First-principles data

H-terminated InP(001)-(2×2), reaction P2(g) → P2* (adsorption of a growth species), one H on each dimer, 1.39 nm² cell | r2SCAN+rVV10 | shortest bond from the adsorbed P to the surface's In 2.74 Å | shortest bond from the adsorbed P to the surface's P 2.23 Å